Computed values

formula  system  functional  remark  ΔE vs the average O site for the +2 charge state [eV]
oxygen vacancy, low-density amorphous InGaZnO$_{4}$, 5.53 g/cc  mean over O sites coordinated by 3 In and 1 Ga  r²SCAN  a learned potential made the glass; not checked against measurements  -0.08